intact Ga–O bond near the amorphous Al2O3/amorphous In3GaZn2O8 interface (0.4 Å into the amorphous Al2O3 from interface 1, total charge 0, reaction: Ga-O + NH3 → Ga-NH2 + H-O) was studied in RPBE (remark: one path at one site in one model; a doubtful saddle; no saddle lies above both ends; not checked against measurements), where its transition-state energy relative to the isolated neutral site and gas-phase NH3 equals 2.86 eV.
a regular near-interface Si–Si bond in SiO2/Si0.75Ge0.25(001) (Si0.75Ge0.25 pseudomorphic to Si) (1.6 Å into the Si0.75Ge0.25 from interface 1, total charge 0, reaction: Si-Si + NH3 → Si-NH2 + H-Si) was studied in HISS (remark: one path at one site in one model; the bonds that change differ from those named; not checked against measurements), where its transition-state energy relative to the isolated neutral site and gas-phase NH3 equals 3.13 eV and its FS energy referenced to the separated reactants, neutral site and gas-phase NH3 equals 1.23 eV.